DFT results

1. chalcopyrite CdSnP2 in I-42d, no. 122, Mo(Sn) defect, 1/8 substitution: r2SCAN cell spin magnetic moment 2 μ_B, maximum local spin moment 1.220 μ_B
2. NaPoSe2(0 0 1) in I41/amd, no. 141, d_slab = 11.9 Å: PET-MAD-S 1.6 (machine-learned potential) E_surf 0.34 J m-2